Compound, Case, Theory, Remark, Result
a-Si3N4 with 4.3 F/nm² and 4.3 NH/nm², "(1-ethyl-1,4-cyclohexadiene)(ethylbenzene)ruthenium adsorbed, 1.16 nm² supercell, gas pressure 10 Pa", transition-state theory on r2SCAN+rVV10, not checked against measurements; crowded by its periodic images; one patch of a glass that a learned potential made; the slab has a lower form, "lg θeq for molecular adsorption at 250 °C, with no reactions considered -6.0"
TiN(100) (clean surface), "reaction Hf(MeCp)2Me2 → Hf(MeCp)2Me* + Me* (Hf(MeCp)2Me2 = dimethylbis(methylcyclopentadienyl)hafnium), 1.78 nm² of surface per supercell", RPBE//r2SCAN+rVV10, not checked against measurements, adsorbed-product state energy with respect to the isolated reactants (with annealing of the surface) 1.83 eV
pristine Ru(0001), "reaction NiCp2 → Ni(C5H5)* + C5H5* (NiCp2 = bis(cyclopentadienyl)nickel) at a full inhibitor layer of aniline (bound by aniline → C6H6N* + ½ H2; 1.9 per nm²), less one molecule per cell,, 1.57 nm² supercell, gas pressure 10 Pa", transition-state theory on rev-vdW-DF2//r2SCAN+rVV10, "not checked against measurements; a higher saddle may lie on the way; from a constrained structure, not a true saddle; with estimated vibrations", "Arrhenius activation energy of the reaction from the adsorbed state at 250 °C 0.26 eV; log10 of the forward rate constant from the adsorbed state (s⁻¹) at 250 °C 11.2; log10 of the back-reaction rate constant in s⁻¹ at 250 °C 3.5; base-10 logarithm of the reactive sticking coefficient, 250 °C 0.0"
pristine Cu(111), "reaction [C4H7O2]* + HfCl4 → Cl* + [C4H7O2]HfCl3* at a full inhibitor layer of butanoic acid (bound by nPrCOOH → C4H7O2* + ½ H2; 6.1 per nm²), less one molecule per cell,, 1.48 nm² of surface per supercell", r2SCAN+rVV10, -, Bader partial charge on the reacting Cu atom in the transition-state structure 0.14 e; Bader partial charge on the reacting O atom in the transition-state structure -1.27 e; Bader partial charge on the reacting Hf atom in the transition-state structure 2.58 e; Bader partial charge on the reacting Cl atom in the transition-state structure -0.59 e
amorphous SiO2 with 4.1 OH per nm², "reaction O-H* + Ir(MeCp)(chd) → O-Ir(chd)* + MeCpH (Ir(MeCp)(chd) = (1,3-cyclohexadiene)(methylcyclopentadienyl)iridium), 1.45 nm² cell, gas at 10 Pa", transition-state theory on HSE06-D3(BJ)//r2SCAN+rVV10, r2SCAN+rVV10 missed its lab check on sticking probabilities; a lower path may exist; one patch of a glass that a learned potential made; the slab has a lower form, "log10 of the net turnover frequency in s⁻¹ at 150 °C, neglecting competing reactions -10.1; log10 of the net turnover frequency in s⁻¹ at 250 °C, neglecting competing reactions -8.3; log10 of the net turnover frequency in s⁻¹ at 350 °C, neglecting competing reactions -7.1; log10 of the net turnover frequency in s⁻¹ at 450 °C, neglecting competing reactions -6.2"
hydroxylated monoclinic HfO2(-111) surface with 2.3 terminal and 2.3 bridging OH groups per nm², "reaction C4H9S* + H* → BuSH at a full inhibitor layer of butanethiol (bound by BuSH + OH* → C4H9S* + H2O; 3.8 per nm²), 1.31 nm² of surface per supercell", optB88-vdW//r2SCAN+rVV10, r2SCAN+rVV10 missed its lab check on layers' densities and losses; the saddle may be that of another motion, energy barrier 0.75 eV
pristine W(110), "MoO2Cl2 adsorbed on a full inhibitor layer of aniline (bound by aniline → C6H6N* + ½ H2; 2.7 per nm²), 1.48 nm² of surface per supercell", transition-state theory on r2SCAN+rVV10, not checked against measurements; with estimated vibrations, "Arrhenius E_des for intact molecular desorption at 400 °C 2.85 eV; log10 of the attempt frequency for molecular desorption in s⁻¹ at 400 °C 18.0; lg(k_des/s⁻¹), molecular desorption, T = 250 °C -9.5; lg(k_des/s⁻¹), molecular desorption, T = 400 °C -3.3; lg(k_des/s⁻¹), molecular desorption, T = 550 °C 0.5"